First-principles data

BaAg2SiSe3S (P1, no. 1) by r²SCAN+rVV10 => elastic constant (C11) 69.1 GPa, elastic constant (C12) 35.6 GPa, elastic constant (C13) 33.1 GPa, elastic constant (C22) 62.0 GPa, elastic constant (C23) 35.0 GPa, elastic constant (C33) 88.4 GPa